Computed values

Calculations on a surface Co atom (bonded to 9 Co, and to C of the adsorbate; 0.2 Å above the adsorbate-free surface's top heavy atom; one of 3 alike) beside intact adsorbed tricarbonyl(1,3-cyclohexadiene)ruthenium on pristine Co(0001) (surface coverage 1.19 nm⁻²) with RPBE ΔSCF on r2SCAN+rVV10 geometries (remark: its lab check passed, but had no case like this; about the mean of a spin-split line) yield a core-level Co 2p3/2 binding-energy shift (relative to the substrate's own line) of -0.08 eV.